{"compound": "Sn2SiGe3", "space_group": "#8", "system": "(010) facet, H-capped slab of thickness 8.4 Å", "method": "PBE+D3(BJ)", "electron affinity [eV]": 3.53}
{"compound": "Sn4SSe7", "space_group": "Pm", "system": "sheet, 2 layers", "method": "r2SCAN+D3(BJ)-ATM", "remark": "doubtful", "electron affinity [eV]": 5.33}
{"compound": "PtSSe", "space_group": "P21/m", "system": "sheet, 3 layers", "method": "rev-vdW-DF2", "electron affinity [eV]": 4.85}
{"compound": "TiSe2", "system": "Hf at the Ti position in a sheet, 1 out of 12", "method": "GGA-PBE", "electron affinity [eV]": 5.33}
{"compound": "ScInN2", "space_group": "#123", "system": "(110) facet, 4.5 Å thin film", "method": "GGA-PBE", "electron affinity [eV]": 3.43}
{"compound": "BaZn2P2", "space_group": "#139", "system": "(100) facet, 7.9 Å thin film", "method": "r²SCAN", "electron affinity [eV]": 3.30}
{"compound": "rutile HfO2", "system": "(001) facet, 8.1 Å thin film", "expt.": "HfO2 (phase not stated): electron affinity = 2.5 eV", "method": "HSE06@PBE", "electron affinity [eV]": 1.73}
{"compound": "low cristobalite (SiO2)", "system": "(100) facet, 10.2 Å thin film", "expt.": "SiO2 (amorphous): electron affinity = 0.9 eV (298 K)", "method": "HSE", "electron affinity [eV]": 4.50}
{"compound": "In2SeS", "space_group": "#160", "system": "two-dimensional crystal, 2-layer stack", "method": "HSE", "electron affinity [eV]": 4.15}
{"compound": "MgZnTe2", "space_group": "P3m1", "system": "(11-20) surface, 8.9 Å film", "method": "PBE0@PBE", "electron affinity [eV]": 2.87}
{"compound": "In3Ga3Se4Te2", "system": "two-dimensional crystal", "method": "GGA-PBEsol", "electron affinity [eV]": 4.05}
{"compound": "paratellurite (TeO2)", "system": "(001) facet, 5.6 Å thin film", "method": "HSE06@PBE", "electron affinity [eV]": 4.56}